Simulation summary

* ZnRu3Ta8 (space group No. 123), at p = 8 GPa: DFT-PBEsol mean atomic volume 15.7 Å³/atom
* Zr2Hf3Se7Te3 (space group No. 156): r²SCAN+D3(BJ) mean atomic volume 26.9 Å³/atom
* In2Co3B2 (space group No. 65): DFT-PBEsol mean atomic volume 11.4 Å³/atom
* Al5Sb4As (space group No. 166): HSE12s mean atomic volume 22.1 Å³/atom